Calculated properties

We ran HSE06 on r2SCAN geometries on an In atom (bonded to 6 O; 3.56 Å from the defect) at an O vacancy holding one H (charge +1; as H on metal; the missing O was bonded to 1 In, 1 Ga and 2 Zn; nearest metals Ga at 1.9 Å, Zn at 2.1 Å, Zn at 2.5 Å, In at 2.6 Å and Ga at 3.5 Å) in a-InGaZnO$_4$ (cooling rate 3 K/ps) (remark: such values missed their lab check, which had only other elements; a learned potential made the glass) and found that its ¹¹⁵In NMR quadrupolar coupling parameter C_Q is 102 MHz.